Simulation summary

r2SCAN ΔSCF on r2SCAN+rVV10 geometries predicts that an O atom (bonded to 3 Rh of the surface; one of 2 alike) of the adsorbed product of the step O2 → O* + O* (O2 dissociates at its O-O bond) on bare Rh(111) (coverage 1.01 per nm²) (remark: the product may have lower forms) has a BE(O 1s) relative to the Fermi edge with single-line experimental calibration of 529.77 eV.
optB88-vdW//rev-vdW-DF2 predicts that the reaction Ru(CH3)Cp(CO)2(g) + (CH3)3CNH2(g) → Ru(s) + 9/2 C2H4(g) + HCN(g) + 2 CO(g) (remark: this method missed its lab check, putting depositions too far uphill) has a reaction energy (electronic) of 5.87 eV, a ΔG at 200 °C with each gas at 1 bar of 1.27 eV, a ΔG at 300 °C with each gas at 1 bar of 0.41 eV and a ΔG at 400 °C with each gas at 1 bar of -0.44 eV.
RPBE gives the Cu adatom on the mixed Al–Cu termination of C2/m CuAl(20-1) (β = 125° unit cell, top atoms displaced to the lowest-energy structure found in the original surface cell) (remark: the same calculation in r2SCAN missed its lab check on pure metals' adatoms; this form of the face wouldn't be stable in equilibrium) a hopping barrier along [0-10] of 0.47 eV, an E_a of diffusion ∥ [0-10], formation energy included, stoichiometric crystal at 300 °C of 0.98 eV, a hopping barrier across [0-10] of 1.08 eV and a diffusion activation energy Q = E_f + E_m across [0-10], stoichiometric crystal at 300 °C of 1.59 eV.
transition-state theory on r2SCAN+rVV10 predicts that the reaction GeH4 → GeH3* + H* (with the H going to the surface's O) on amorphous HfO2 film surface with an areal OH density of 6.7/nm² (A = 1.19 nm², P = 10 Pa) (remark: this method missed its lab check on sticking probabilities; one patch of a glass that a learned potential made; other bonds change too; with estimated vibrations) has a log10(A / s⁻¹) for the reaction from the adsorbed state at 250 °C of 10.3 and a lg(k/s⁻¹) for the reaction starting from the adsorbed state, 250 °C of 2.3.
optB88-vdW//rev-vdW-DF2 predicts that C49 zirconium disilicide has a formation energy from the elements of -0.6 eV/atom. Measurements on it find a formation enthalpy of -159.4 kJ/mol, or -0.5507 eV/atom (orthorhombic, 298 K).
r2SCAN+rVV10 gives the etch step (*O)SnF3 + HCl(g) → *OH + SnClF3(g) (HCl breaking the last Sn-O back bond; once the site has reacted with 2 HF; Sn in place of the reacting Si atom; the site also has a dative bond to *OH) on α-cristobalite SiO2(101) surface with 4.9 single silanols/nm² (cell area 1.63 nm²) a r(O–H) (newly formed bond, product) of 0.97 angstrom.
r2SCAN ΔSCF on HSE06 geometries predicts that the mean line of the regular O atoms inside the amorphous SiO2 on the channel's upper face in a stack of ZrO2/SiO2 on Si(001) (remark: one small model of the interface) has a Si-VBM-referenced O 1s binding energy E_b with single-line calibration to experiment of 532.26 eV.
r2SCAN on HSE06 geometries gives N incorporated on the O sublattice in wurtzite zinc monoxide in P63mc (charge +1, spin 1, about C1 symmetry, nucleus: O with 4 Zn at 1.92 to 2.00 Å, 3.18 Å from the atom with the most spin) (remark: this charge is never the stable one) a C_Q(¹⁷O) of -0.76 MHz and a Voronoi spin population of the atom of 0.051 electrons.
DFT-HSE06 predicts that the O-site N dopant in amorphous InGaZnO (In/Ga/Zn = 1/1/4) (on a fourfold O site with Ga (1.84, 1.88 Å) and Zn (2.02, 2.25 Å) neighbors in the pristine host, Fermi energy at the conduction band edge, with respect to ½N2 and ½O2) (remark: a learned potential made the glass; not checked against measurements, and a related check on crystals missed; one site in one model; includes a lasting rearrangement of the glass) has a formation energy in charge state -1 of 3.65 eV.
LAK on r2SCAN geometries predicts that Si3Ge (P-4m2) with C on 12.5% of the Ge sites (1.5×10²¹ cm⁻³) (ordered alloy, periodic array of neutral dopants, at the undoped r2SCAN lattice, no spin-orbit coupling) (remark: not checked against measurements) has a ratio of free-carrier concentration in the host bands to dopant concentration of 0.00.
DFT-r2SCAN gives nitrogen substituting for oxygen in amorphous InGaZnO4 with a low density of 5.24 g/cm³ (O site, original bond lengths 1.82 Å (Ga), 2.15 Å (In), 2.19 Å (In)) (remark: a learned potential made the glass; not checked against measurements, and a related check on crystals missed; a single hole may be bound too weakly; one site in one model) a (+/0) donor level below the conduction band of 1.36 eV, a (0/−) acceptor level below the conduction band of 0.16 eV, a (+/0) donor level above the valence band of 0.04 eV and a (0/−) acceptor level above the valence band of 1.24 eV.
rev-vdW-DF2 gives solid Ti(O2CtBu)3(OtBu) (molecular solid, SG P21, 2 f.u./primitive cell) a D_calc of 1.213 g/cm^3 and a unique-axis cell parameter of 9.219 angstrom.
DFT-r2SCAN predicts that indium monophosphide in F-43m (stretched along [111], otherwise unconstrained) has an ε_trans (⊥ load, ⊥ [1-10]) at ε_axial = +1% of -0.2 %, an ε_trans (⊥ load, ⊥ [1-10]) at ε_axial = +2.5% of -0.5 %, an ε_trans (⊥ load, ⊥ [1-10]) at ε_axial = +5% of -1.0 %, an ε_trans (⊥ load, ⊥ [1-10]) at ε_axial = +7.5% of -1.4 %, an ε_trans (⊥ load, ⊥ [1-10]) at ε_axial = +10% of -1.7 % and an ε_trans (⊥ load, ⊥ [1-10]) at ε_axial = +12.5% of -1.9 %.
HSE06 on r2SCAN geometries predicts that an O atom (bonded to 3 In; 2.91 Å from the defect) at an O vacancy holding one H (charge -1; as H on metal; the missing O was bonded to 3 In; nearest metals In at 1.5 Å, In at 2.1 Å, In at 2.4 Å, Zn at 2.4 Å and In at 3.6 Å) in amorphous In-Zn-O with In:Zn = 2:1 (remark: such values missed their lab check; a learned potential made the glass; it may ionize in a larger cell; metals trap two of the electrons, and in HSE06 such forms are almost never as stable as charge +1; includes a lasting rearrangement of the glass) has a NQCC C_Q for ¹⁷O of 5.70 MHz.
PBE0-D3(BJ) gives the gas-phase reaction AlH2(dmap) → AlH(CH3N(CH3)CH2CH(CH2)O) + H2 (dmap: 1-dimethylamino-2-propoxide) a modulus of the imaginary harmonic frequency of the transition structure of 1279 cm-1, a C-H bond length in the transition state (breaking bond) of 1.563 angstrom, an Al-H bond length in the transition state (breaking bond) of 1.86 angstrom and a d(H–H) at the saddle point for the bond being formed of 1.019 angstrom.
scalar-relativistic Hartree-Fock gives an isolated neutral Sc–In atom pair (most stable electronic state found, E = 0 for the dissociated atoms) (remark: not checked against measurements; the basis may hold a barely bound electron too tightly) an interaction potential at an internuclear distance of 0.25 Å of 10590.5 eV.
ωB97M-V//ωB97X-D3(BJ) gives gaseous Ti(NMe2)3 (name: tris(dimethylamido)titanium) (remark: not checked against measurements) a vertical ionization energy of 6.00 eV and an AIE of 5.76 eV.
r2SCAN ΔSCF on r2SCAN+rVV10 geometries predicts that a Ge atom (in GeH; bonded to H, and to 4 W of the surface) of reacted GeH4 (split into GeH (on W) and 3 × H (on W)) on uncovered (110) face of tungsten (at a coverage of 0.88/nm²) (remark: its lab check passed, but had no case like this; a 3p hole stands in for the 3d one; other products may be lower) has a BE(Ge 3d5/2) relative to the Fermi edge with single-line experimental calibration of 28.47 eV.
a collision-limit estimate on ωB97M(2)//PBE0-D3(BJ) predicts that the gas-phase reaction SeH(NHMe) → SeH + NHMe (remark: not checked against measurements) has a log10 of the upper limit to the high-pressure-limit rate constant (s⁻¹) at 200 °C of -7.1, a log10 of the upper limit to the high-pressure-limit rate constant (s⁻¹) at 300 °C of -2.8 and a log10 of the upper limit to the high-pressure-limit rate constant (s⁻¹) at 400 °C of 0.3.
r2SCAN+rVV10 predicts that F/NH-terminated β-Si3N4(0001) (6.0 F/nm², 6.0 NH/nm²) after adsorption of 0.7 HF/nm² (1.50 nm² supercell) (remark: from a provisional projection) has a H-F ICOHP (avg.), added H attached to 1 F of -9.50 eV and an average H–F ICOBI of added H atoms coordinated to 1 F of 0.67.
rev-vdW-DF2//r2SCAN+rVV10 predicts that the reaction C2H2(g) → C2H2* (addition to dangling bonds; one C atom bonds to each site) at two top atoms that surface each other across a trough (bare Si and bare C) on otherwise hydrogen-covered 4H-SiC(11-20) (1.07 nm² supercell) (remark: not checked against measurements) has an energy of the product relative to the separated reactants of -4.60 eV.
a collision-limit estimate on CCSD(T)//PBE0-D3(BJ) predicts that the gas-phase reaction Rh(EtCp)(chd) → Rh(EtCp) + chd (chd: 1,3-cyclohexadiene) (remark: not checked against measurements) has a log10 of the upper limit to the high-pressure-limit rate constant (s⁻¹) at 200 °C of -18.9, a log10 of the upper limit to the high-pressure-limit rate constant (s⁻¹) at 300 °C of -11.8 and a log10 of the upper limit to the high-pressure-limit rate constant (s⁻¹) at 400 °C of -6.9.
ωB97M-V//r2SCAN+rVV10 gives the ligand transfer F* + Sn(acac)2 → acac* + SnF(acac), which hands acac to the added Al atom (originally bonded to 5 F) on α-AlF3(01-12) with an added AlF3 monomer (1.92 nm² supercell) (remark: not checked against measurements; the product has a lower form) an overall reaction energy, separated reactants to separated products of -0.50 eV and a desorption energy of the volatile product of 1.65 eV.
transition-state theory with Eckart tunneling on PW6B95-D3(BJ)//ωB97X-D3(BJ) gives the gas-phase oxygen transfer MoO2(acac)2 + CO → MoO(acac)2 + CO2 (acac: acetylacetonate) (remark: the same calculation in ωB97M-V missed its lab check on rates; spin-contaminated) a base-10 logarithm of the limiting high-pressure rate constant k_∞ in cm³ molecule⁻¹ s⁻¹ at 100 °C of -29.6, a base-10 logarithm of the limiting high-pressure rate constant k_∞ in cm³ molecule⁻¹ s⁻¹ at 200 °C of -26.3, a base-10 logarithm of the limiting high-pressure rate constant k_∞ in cm³ molecule⁻¹ s⁻¹ at 300 °C of -24.1 and a base-10 logarithm of the limiting high-pressure rate constant k_∞ in cm³ molecule⁻¹ s⁻¹ at 400 °C of -22.5.